Computed values

1. SiC (polytype 3C, space group F-43m, dopant Se, Si-site dopant occupancy 3.12%, concentration 1.5×10²¹ cm⁻³), periodic array of neutral dopants, at the undoped r2SCAN lattice, site symmetry -43m, no spin-orbit coupling: TASK on r2SCAN geometries (remark: the same calculation in HSE06 missed its lab check; another form is close in energy, and other methods may prefer it; the mass is rough, as the band is strongly mixed) electron optical mass 0.520 m₀, unscreened plasma frequency 2.83 eV
2. 2H-WSe<sub>2</sub> (P63/mmc) substitutionally doped with bromine to 6.7×10²⁰ cm⁻³ (2.08% of the selenium sites), bulk layered crystal, periodic array of neutral dopants, at the undoped r2SCAN+rVV10 lattice, no spin-orbit coupling: LAK on r2SCAN+rVV10 geometries (remark: the same calculation in HSE06 missed its lab check; the sampled k-points may miss some valleys) electron optical mass 0.633 m₀, unscreened plasma frequency 1.21 eV
3. MgZnO2 (Pmc21) with Sb on 6.25% of the Mg sites (1.3×10²¹ cm⁻³), ordered alloy, periodic array of neutral dopants, at the undoped r2SCAN lattice, site symmetry m, no spin-orbit coupling: TASK on r2SCAN geometries (remark: the same calculation in HSE06 missed its lab check; another form is close in energy, and other methods may prefer it; the mass is rough, as the band is strongly mixed) electron optical mass 0.883 m₀, unscreened plasma frequency 1.44 eV
4. substitutionally Al-doped w-CdSe (P6_3mc), Al on 6.25% of the Cd sites, 1.1×10²¹ cm⁻³, periodic array of neutral dopants, at the undoped r2SCAN+rVV10 lattice, no spin-orbit coupling: LAK on r2SCAN geometries (remark: the same calculation in HSE06 missed its lab check) electron optical mass 0.473 m₀, unscreened plasma frequency 1.79 eV
5. Cl-doped anatase TiO<sub>2</sub> (I41/amd) with 3.12% of the O sites substituted (1.8×10²¹ cm⁻³), periodic array of neutral dopants, at the undoped r2SCAN lattice, site symmetry m, no spin-orbit coupling: HSE06 on r2SCAN geometries (remark: this method missed its lab check) electron optical mass 1.09 m₀, unscreened plasma frequency 1.52 eV
6. Br_S-doped HfS<sub>2</sub> (P-3m1) at 2.08% site fraction, 6.2×10²⁰ Br/cm³, bulk layered crystal, periodic array of neutral dopants, at the undoped r2SCAN+rVV10 lattice, no spin-orbit coupling: TASK on r2SCAN+rVV10 geometries (remark: the same calculation in HSE06 missed its lab check) electron optical mass 0.732 m₀, unscreened plasma frequency 1.08 eV
7. 2H-MoSe2 (P63/mmc) with Re on 4.17% of the Mo sites (6.7×10²⁰ cm⁻³), bulk layered crystal, periodic array of neutral dopants, at the undoped r2SCAN+rVV10 lattice, no spin-orbit coupling: HSE06 on r2SCAN+rVV10 geometries (remark: this method missed its lab check; the sampled k-points may miss some valleys) electron optical mass 0.626 m₀, unscreened plasma frequency 1.22 eV
8. Se-doped cubic BN (F-43m) with 3.12% of the N sites substituted (2.7×10²¹ cm⁻³), periodic array of neutral dopants, at the undoped r2SCAN lattice, no spin-orbit coupling: DFT-r2SCAN (remark: the same calculation in HSE06 missed its lab check) electron optical mass 0.450 m₀, unscreened plasma frequency 2.85 eV
9. wurtzite CdS (P63mc) with Ga on 6.25% of the Cd sites (1.2×10²¹ cm⁻³), periodic array of neutral dopants, at the undoped r2SCAN+rVV10 lattice, no spin-orbit coupling: LAK on r2SCAN geometries (remark: the same calculation in HSE06 missed its lab check; the mass is rough, as the band is strongly mixed) electron optical mass 0.505 m₀, unscreened plasma frequency 1.85 eV
10. Zn<sub>2</sub>SnO<sub>4</sub> (P<sub>4122</sub>), with 12.5% of Zn replaced by Mo (3.1 × 10^21 cm^-3), periodic array of neutral dopants, site beside 6 O, at the undoped r2SCAN lattice, no spin-orbit coupling: DFT-r2SCAN (remark: the same calculation in HSE06 missed its lab check) electron optical mass 0.661 m₀, unscreened plasma frequency 2.54 eV